We ran r²SCAN+rVV10 on TaMoN(001) (P4/nmm) deposited on lanthanum monosulfide (100) (Fm-3m), coincidence cell 2 and found that its work per unit area to separate the interface into two free surfaces is 1.17 J/m^2, its minimum atom–atom distance between film and substrate is 2.70 Å and its contact potential difference Φ(TaMoN) − Φ(LaS) is 0.816 eV.
When tungsten monoboride (001) (I4<sub>1</sub>/amd) deposited on neodymium antimonide (100) (Fm-3m) is calculated with r²SCAN+rVV10, the work per unit area to separate the interface into two free surfaces is 2.09 J/m^2, the minimum atom–atom distance between film and substrate is 2.68 Å and the contact potential difference Φ(WB) − Φ(NdSb) is 0.697 eV.